Simulation summary

[DFT-r2SCAN] diamond (carbon), point defect Sb(C), zero net charge, N↑ − N↓ = 1 (remark: rough, as its electronic state depends on the k-points; the force constants are rough; sensitive to a small gap between the defect's levels): on-site spring constant k_min of antimony in the most compliant direction = 49.6 eV/Å², intermediate principal on-site spring constant k_mid of antimony = 60.1 eV/Å², Sb self-force constant along the stiffest principal axis = 60.1 eV/Å²
[r2SCAN-D4/SMD//B3LYP-D4 with no outer waters] aqueous ligand exchange [Mn(H2O)6]²⁺ + Cl⁻ → [MnCl(H2O)5]⁺ + H2O (remark: the same calculation in ωB97M-V/SMD missed its lab check; the method's mean absolute error on like measurements is 8.8 log units): decadic logarithm of the complexation constant at 25 °C = 9.1